According to AM05, CrMo (space group No. 221) (remark: doubtful: it includes the strain energy of another functional's geometry) has an energy of mixing from Cr and Mo in the Im-3m structure of 60.92 meV/atom.